Simulation summary

Ag6W3O8(TeO3)4 [C2/c], Nb on W's site, site 8f at 0.16 0.31 0.34 | r2SCAN with HSE06 band edges (remark: further charges may be stable) | unpaired-spin count for q = 0 1 | unpaired-spin count for q = -1 0.00
α-quartz-type GaAsO4 [P3121], interstitial As | hybrid DFT (HSE06) (remark: further charges may be stable) | (3+/2+) triple donor level above the valence band 3.02 eV | (3+/2+) triple donor level below the conduction band 2.39 eV | (2+/+) double donor level above the valence band 3.30 eV | (2+/+) double donor level below the conduction band 2.11 eV | (+/0) donor level above the valence band 5.25 eV | (+/0) donor level below the conduction band 0.16 eV
barium yttrium aluminum selenide (Ba₂YAlSe₅) [No. 2], antisite Y on the Al sublattice (Y_Al), in the growth limit that most favours this defect | r2SCAN+rVV10 with HSE06 band edges | formation energy ΔE_f with the Fermi level at the center of the bandgap 1.73 eV
monoclinic ZrO2 [P21/c], Hf on Zr's site next to Hf on Zr's site | hybrid DFT (HSE06) | total magnetic moment in charge state 0 0 Bohr magnetons
magnesium cadmium telluride (MgCdTe₂) [No. 31], missing Cd atom (v_Cd) | r2SCAN+rVV10 with HSE06 band edges | unpaired-spin count for q = +2 0.00 | unpaired-spin count for q = -1 1 | unpaired-spin count for q = -2 0.00
Na₃AsS₃ [No. 198], Na interstitial (Naᵢ) | r2SCAN with HSE06 band edges (remark: further charges may be stable) | unpaired-spin count for q = +1 0.00 | unpaired-spin count for q = 0 1
CaF2-type CoSi₂, dilute solid solution of nickel | DFT (r2SCAN) (remark: it replaces Co; with a chemical potential of -1.2 eV for the replaced atom) | solution energy E_sol (elemental solute reference) -1.48 eV
hexagonal TaSi₂ | DFT (r2SCAN) | formation energy from the elements -0.5 eV atom⁻¹; vs observed: formation enthalpy -116.8 kJ/mol
cesium manganese fluoride (CsMnF₄) [No. 85], (110)-oriented surface, terminated by F over F and CsMn, from the bulk band edges | hybrid DFT (HSE06) | electron affinity χ 3.7 eV
tin vanadium oxide (SnV₂O₇) [No. 205], neutral missing O atom (Va_O), 24d site (0.06, 0.7, 0.4), O-rich conditions | DFT (r2SCAN) | E_f 4.2 eV
Ti₀.₇₆₂Ge₀.₂₃₈O₂ [No. 136], random-alloy phase | DFT (r2SCAN) | mean atomic volume 10 Å³/atom
Ca₃B₂N₄ [No. 58], C-for-N substitution (C_N), 4g site at (0.08, 0.75, 0) | hybrid DFT (HSE06) | (+/0) donor level above the valence band 0.53 eV | (+/0) donor level below the conduction band 3.04 eV | (0/-) acceptor level above the valence band 1.35 eV | (0/-) acceptor level below the conduction band 2.22 eV
PrOBr [No. 129], antisite Br on the O sublattice (Br_O) | r2SCAN+rVV10 with HSE06 band edges (remark: further charges may be stable) | zero-phonon transition energy for hole capture by the q = 0 defect 4.80 eV | relaxation energy for hole capture in charge state 0 0.88 eV | mean energy of the phonons coupled to hole capture by a centre of charge 0 25 meV | lower bound on the HR factor for hole capture at charge 0 35.2 | classical NMP hole-capture barrier (initial charge state 0) 4.34 eV | peak emission energy E_em for hole capture at charge 0 (if radiative) 3.91 eV
orthorhombic perovskite BiInO₃ [No. 33], missing O atom (v_O), site at 0.17 0.16 0.23, multiplicity 4, Wyckoff letter a | DD-RSH-CAM (remark: further charges may be stable) | (2+/0) transition level above the valence band 2.83 eV | (2+/0) transition level below the conduction band 1.97 eV
(101)-oriented MgCdGe₂P₄ surface [No. 82], terminated by half a layer of P over Mg, from the bulk band edges | DFT (r2SCAN) | E_vac − E_VBM 4.9 eV
rubidium chromium iodide (RbCrI₃) [No. 15], (100)-oriented surface, terminated by I over Rb, from the bulk band edges | hybrid DFT (HSE06) | electron affinity χ 3.0 eV
(100)-oriented SiSe₂ surface [No. 14], terminated by Se over Se and Si | r2SCAN+rVV10 | specific surface energy 0.1 J/m²
(001)-oriented intermetallic Mg₃Pd₄In surface [No. 139], terminated by half a layer of MgIn over 2 Pd | DFT (r2SCAN) | direction-averaged surface stress (tensile positive) 1.9 N/m
calcium tin oxide (CaSn₂O₄) [No. 74], (001)-oriented surface, terminated by Sn over 2 O, from the bulk band edges | DFT (r2SCAN) | electron affinity χ 1.8 eV
(100)-oriented L21 Ni₂FeGa surface, terminated by 2 Ni over FeGa and, on the other side, terminated by FeGa over 2 Ni | DFT (r2SCAN) | average surface energy of the two slab faces 2.25 J/m² | mean tensile surface stress τ (in-plane average) 3.3 N/m
GdAl [Cmcm], (110) surface, ending in Gd over Al | DFT (r2SCAN) | specific surface energy 1.2 J/m²
SrGeI4 [C2/m] | r2SCAN+rVV10 | ionization potential (IP) of the isolated layer 6.48 eV | electron affinity E_EA of the free-standing monolayer 3.68 eV | monolayer thickness between outermost atomic centers 3.63 angstrom | layer strain upon isolation from the bulk 0.0 % | bulk interlayer spacing 6.93 angstrom | shortest interlayer contact 4.14 angstrom
(001)-oriented monoclinic BaBiO₃ surface [No. 12], terminated by half a layer of Bi over 2 O, from the bulk band edges | DFT (r2SCAN) | E_vac − E_VBM 3.5 eV
SrMgF4 [Cmc21], Li on Sr's site | r2SCAN with HSE06 band edges (remark: further charges may be stable) | ZPL energy for electron capture by the 0 charge state 6.42 eV | Franck-Condon shift d_FC for capture of an electron by a center of charge 0 3.09 eV | mean phonon energy E_ph for capture of an electron by the 0 charge state 53 meV | S (Huang–Rhys, lower bound) for e⁻ capture at q = 0 58.6 | classical electron capture barrier ΔE_b (initial charge 0) 0.90 eV | luminescence band maximum for radiative capture of an electron by the defect with charge 0 3.34 eV
strontium yttrium sulfide (SrY₂S₄) [No. 63], Zr-for-Y substitution (Zr_Y) | DD-RSH-CAM (remark: further charges may be stable) | (+/0) donor level above the valence band 2.37 eV | (+/0) donor level below the conduction band 0.37 eV
chalcopyrite CuInSe₂, dilute solid solution of aluminum | DFT (r2SCAN) (remark: it replaces In; with a chemical potential of -1.78 eV for the replaced atom) | solution energy E_sol (elemental solute reference) -2.46 eV
CuInGeSe₄ [No. 82], antisite In on the Cu sublattice (In_Cu) | DD-RSH-CAM (remark: further charges may be stable) | (2+/0) transition level above the valence band 1.63 eV | (2+/0) transition level below the conduction band 0.56 eV
calcium gallium selenide (CaGa₂Se₄) [No. 70], Ga interstitial (Gaᵢ) | r2SCAN with HSE06 band edges (remark: further charges may be stable) | ZPL energy for electron capture by the +3 charge state 2.48 eV | Franck-Condon shift d_FC for capture of an electron by a center of charge +3 1.06 eV | mean phonon energy E_ph for capture of an electron by the +3 charge state 13 meV | S (Huang–Rhys, lower bound) for e⁻ capture at q = +3 80.4 | classical electron capture barrier ΔE_b (initial charge +3) 0.47 eV | luminescence band maximum for radiative capture of an electron by the defect with charge +3 1.42 eV
barium indium oxide (BaIn₂O₄) [No. 14], neutral missing Ba atom (v_Ba), Wyckoff position 4e at (0.08, 0.24, 0.44), Ba-rich limit | DFT (r2SCAN) | unrelaxed defect formation energy 10.06 eV
La2Pd2Bi [P4/mbm], (110) surface, ending in La over 2 Bi | r2SCAN+rVV10 | WF 3.0 eV
Mg₅Se₄S [No. 71], N-for-Se substitution (N_Se), on the 4j site with fractional coordinates 0.5, 0, 0.3 | r2SCAN with HSE06 band edges (remark: further charges may be stable) | unpaired-spin count for q = 0 1 | unpaired-spin count for q = -1 0.00
Li6NBr3 [Ibca], interstitial Li | hybrid DFT (HSE06) | (+/0) donor level above the valence band 3.40 eV | (+/0) donor level below the conduction band 0.08 eV